r2SCAN ΔSCF on r2SCAN+rVV10 geometries gives a surface Zr atom (bonded to 6 O, and to O of the adsorbate; 1.3 Å below the adsorbate-free surface's top heavy atom) beside the adsorbed product of the step O-Zr(NMe2)3* + H2O → O-Zr(NMe2)2(OH)* + HNMe2 (earlier: Zr(NMe2)4 binds at O-H and loses NMe2 as HNMe2) on hydroxylated monoclinic ZrO₂(1̄11) surface (4.5 bridging OH/nm²) (coverage 0.75 per nm²) (remark: its lab check passed, but had no case like this; its calibration, in a metal, may not carry over; the product may have lower forms; less sure for a transition metal in a compound) a binding energy Eb of the zirconium 3d5/2 level with respect to the vacuum level of the surface without adsorbates (calibrated to one measured line) of 186.38 eV.